| Formula | Symmetry | Method | Result |
|---|---|---|---|
| Sc3CoAg2 | Cmmm | HSE06 | volume 18.4 A^3/atom |
| PbHgZn2Te4 | P3m1 | PBEsol | directional harmonic mean hole mass ⟨1/mh*⟩⁻¹ 0.484 m_e; 50th-percentile optical transition energy 3.329 eV |